First-principles data

compound; space group; case; theory; remark; result
amorphous InGaZnO₄ quenched at 270 K/ps; -; "O atom (neighbours Zn at 1.91 Å (which has 5 O), Zn at 2.03 Å (3 O), In at 2.09 Å (5 O), Zn at 2.36 Å (5 O); 2.6 Å from the defect) at interstitial H (charge -1; as H on metal; nearest metals Zn at 1.6 Å, In at 1.8 Å, Zn at 3.0 Å, Ga at 3.2 Å and In at 3.3 Å)"; r²SCAN ΔSCF; "not checked against measurements; a learned potential made the glass; usually not the lowest form at this charge; includes a lasting rearrangement of the glass; without the cell's charged background, about 0.2 eV higher per unit of positive charge"; oxygen 1s core-level binding energy minus its mean value in the film without defects -1.16 eV
Al₂O₃/cation-terminated In₀.₅Ga₀.₅As(001); -; "O atom (bonded to 2 Al at 1.75 Å and 1 In at 2.15 Å; 1.3 Å into the amorphous Al2O3 from the interface) in a stack"; HSE06 ΔSCF; "atoms' shifts narrowly missed their lab check; one small model of the interface; the alloy is an ordered stand-in"; E_B − ⟨E_B⟩ for O 1s (average taken inside the amorphous Al₂O₃) -0.56 eV
monoclinic hafnium oxide; -; Tiᵢ defect, charge +4, atom: O with 1 Ti at 1.83 Å and 3 Hf at 2.22 to 2.26 Å, 1.8 Å from the defect; HSE06 ΔSCF on r²SCAN geometries; such values missed their lab check; "O 1s XPS chemical shift vs. the equivalent site in the defect-free crystal 2.21 eV; O 1s BE shift referenced to the mean over O sites in the pristine host 1.95 eV"
a-SiO₂ (4.1 Si-CH₃/nm²); -; "O atom (in C5H2F6O2; bonded to C, and to Si of the surface; accepting an H bond from O) of reacted hexafluoroacetylacetone (enol) (turned into C6H5F6O2 (with CH3 from the slab, on Si)), 0.69 nm⁻² coverage"; HSE06 ΔSCF on r²SCAN+rVV10 geometries; "not checked against measurements; one small patch, and a learned potential made the glass; other products may be lower"; core-level O 1s binding-energy shift (relative to O bonded to C in gaseous Hhfac) -1.15 eV
α-alumina; R-3c; Cl_O–V_O complex, charge +1, atom: O with 3 Al at 1.80 to 1.90 Å, 2.7 Å from the defect; PBEsol ΔSCF on r²SCAN geometries; such values missed their lab check; binding-energy shift of the O 1s photoemission peak from its position in the defect-free material -0.33 eV
amorphous indium gallium oxide with an atomic In:Ga ratio of 3:1; -; "O atom (of a hydroxyl; neighbours In at 2.10 Å (which has 5 O), In at 2.24 Å (6 O); H at 0.982 Å; 0.98 Å from the defect) at interstitial H (charge -1; as a hydroxyl; nearest metals In at 2.5 Å, In at 2.5 Å, In at 2.8 Å, In at 3.0 Å and In at 3.1 Å)"; r²SCAN ΔSCF; "a learned potential made the glass; it may ionize in a larger cell; metals trap two of the electrons, and in HSE06 such forms are almost never as stable as charge +1; includes a lasting rearrangement of the glass; without the cell's charged background, about 0.2 eV higher per unit of positive charge"; oxygen 1s core-level binding energy minus its mean value in the film without defects 0.56 eV
clean Cu(111); -; O atom (bonded to 2 O) of intact adsorbed O3, 1.14 nm⁻² coverage; r²SCAN ΔSCF on r²SCAN+rVV10 geometries; "not checked against measurements; at best metastable, as a reacted form is lower"; "core-level O 1s binding-energy shift (relative to O bonded to 2 O in gaseous O3, after adding the adsorbate-free surface's work function) -10.23 eV; initial-state part of the O 1s shift (relative to O bonded to 2 O in gaseous O3, after adding the adsorbate-free surface's work function) -5.09 eV; final-state (screening) part of the O 1s shift (relative to O bonded to 2 O in gaseous O3, after adding the adsorbate-free surface's work function) -5.14 eV"
Si(001) with an overlayer of SiO₂; -; "O atom (bonded to 1 P at 1.61 Å and 1 Si at 1.61 Å with an angle of 173°; bonded to the added P; 3.8 Å into the amorphous SiO2 from the interface) at a Si dangling bond (backed by three O) with P in place of the Si (charge 0; 3.1 Å into the amorphous SiO2 from the interface) in a stack"; r²SCAN ΔSCF on HSE06 geometries; "atoms' shifts narrowly missed their lab check; one small model of the interface"; oxygen 1s binding energy minus its average over the interior of the amorphous SiO₂ lacking the defect -0.13 eV
zinc oxide; -; Ga_Zn–Li_Zn complex, charge 0, atom: O with 1 Ga at 1.84 Å, 2 Zn at 1.98 Å and 1 Li at 2.06 Å, 1.8 Å from the defect; PBEsol ΔSCF on r²SCAN geometries; such values missed their lab check; binding-energy shift of the O 1s photoemission peak from its position in the defect-free material 0.15 eV
amorphous In-Ga-Zn oxide (In:Ga:Zn = 5:1:3); -; "O atom (neighbours Ga at 1.94 Å (which has 5 O), In at 2.07 Å (5 O), In at 2.09 Å (5 O); 2.44 Å from the defect) at interstitial H (charge -1; as H on metal; nearest metals In at 1.8 Å, In at 2.3 Å, In at 2.4 Å, Zn at 2.7 Å and In at 3.4 Å)"; LAK ΔSCF on r²SCAN geometries; "not checked against measurements; a learned potential made the glass; usually not the lowest form at this charge; includes a lasting rearrangement of the glass; without the cell's charged background, about 0.2 eV higher per unit of positive charge"; oxygen 1s core-level binding energy minus its mean value in the film without defects -0.84 eV
In-Ga-Zn oxide (amorphous, 10:1:1 metal atomic ratio); -; "O atom (neighbours In at 2.16 Å (which has 6 O), In at 2.19 Å (5 O), In at 2.21 Å (5 O), In at 2.41 Å (6 O); 1.77 Å from the defect) at an O vacancy (charge +2; the missing O was bonded to 3 In; nearest metals In at 1.7 Å, In at 2.3 Å, In at 2.4 Å, In at 3.1 Å and In at 3.3 Å)"; LAK ΔSCF on r²SCAN geometries; "not checked against measurements; a learned potential made the glass; includes a lasting rearrangement of the glass; without the cell's charged background, about 0.2 eV higher per unit of positive charge"; oxygen 1s core-level binding energy minus its mean value in the film without defects 0.28 eV
m-phase HfO₂(010) film between TiN(001) contacts; -; "O atom (bonded to 3 Hf at 2.02 to 2.09 Å; 2.5 Å from the defect's centre; 4.3 Å into the monoclinic HfO2(010) from the electrode's outer plane) at interstitial O (2.1 Å into the monoclinic HfO2(010) from the electrode's outer plane) in a stack"; r²SCAN ΔSCF; "atoms' shifts narrowly missed their lab check; one small model of the interface; the stack has a lower, rebuilt form; includes a wider rearrangement of the stack; atoms move off their sites"; E_B(O 1s, with defect) − E_B(O 1s, same atom without defect) -0.78 eV
Mo(110)/monoclinic HfO₂(010)/Mo(110) with an excess of 5.6 O atoms nm⁻²; -; "O atom (bonded to 2 Hf at 2.01 to 2.16 Å and 1 Mo at 2.14 Å; 2.1 Å into the monoclinic HfO2(010) from the electrode's outer plane) in a stack"; LAK ΔSCF on r²SCAN geometries; "atoms' shifts narrowly missed their lab check; one small model of the interface; the shift's zero is unsure by a few tenths of an eV"; O 1s peak shift towards higher binding energy from the average position in monoclinic HfO₂(010) at 3 to 5.5 Å from the metal surface -1.10 eV
O-covered Mo(110) (0.50 ML, threefold sites, 2×1); -; O atom (bonded to C, and to 2 Mo of the surface) of intact adsorbed tricarbonyl(1,3-cyclohexadiene)ruthenium, 0.89 nm⁻² coverage; RPBE ΔSCF on r²SCAN+rVV10 geometries; "not checked against measurements; at best metastable, as a reacted form is lower"; core-level O 1s binding-energy shift (relative to O bonded to C in gaseous Ru(chd)(CO)3, after adding the adsorbate-free surface's work function) -2.65 eV
amorphous HfO2 on monolayer WS2; -; "O atom (bonded to 2 Hf at 1.94 to 1.99 Å with an angle of 110°; 0.0 Å from the defect's centre; 1.2 Å into the amorphous HfO2 from the interface) at an O dangling bond (backed by two Hf) (charge -1; 1.2 Å into the amorphous HfO2 from the interface) in a stack"; PBEsol ΔSCF on HSE06+D3(BJ) geometries; "atoms' shifts narrowly missed their lab check; one small model of the interface"; "E_B(O 1s, with defect) − E_B(O 1s, same atom without defect) -2.32 eV; O 1s binding-energy shift excluding final-state screening, vs. the same atom with no defect -1.51 eV; final-state term of ΔE_B(O 1s) relative to the same atom in the defect-free model -0.81 eV"
In-Ga-Zn oxide (amorphous, 2:1:1 metal atomic ratio); -; "O atom (neighbours In at 2.08 Å (which has 6 O), In at 2.15 Å (4 O), In at 2.15 Å (5 O), In at 2.57 Å (5 O); 3.49 Å from the defect) at an O vacancy (charge 0; the missing O was bonded to 4 In; nearest metals In at 1.9 Å, In at 2.2 Å, In at 2.6 Å, In at 2.7 Å and Zn at 3.2 Å)"; LAK ΔSCF on r²SCAN geometries; "not checked against measurements; a learned potential made the glass"; oxygen 1s core-level binding energy minus its mean value in the film without defects -0.04 eV